compound  space group  case  functional  remark  surface energy [J/m²]
Zr3Ni4Ge4  Immm  (015) slab, spin polarization neglected  r2SCAN  -  1.81
MgCd4Te5  I-4  (310) surface  r2SCAN  -  0.39
La4PtO8  C2/m  (110) surface  r²SCAN+U+rVV10  -  1.08
ordered In0.5Ga0.5AlO3  Pna21  (111) slab  r2SCAN  perhaps lowered by a distortion  1.67
L12 FePd3  Pm-3m  (221) slab  r2SCAN  -  1.79
ordered AgTa1.75Nb0.25F12  P1  (100) slab  r²SCAN+D4  -  0.09
CaTeO3  P21  (100) slab  r2SCAN  -  0.25
ordered Mg0.75Zn0.25Se  Pmn21  (010) slab  r2SCAN  -  0.43
BiInO2  R-3m  (01-18) slab  r²SCAN+rVV10  -  0.98
CdBeSi2N4  I-4  (101) slab  r2SCAN  may be polar  2.20
Ta4CoBe  P4/mcc  (101) surface, no spin  r2SCAN  -  2.98
AcNbO4  I41/a  (001) slab  r2SCAN  -  0.75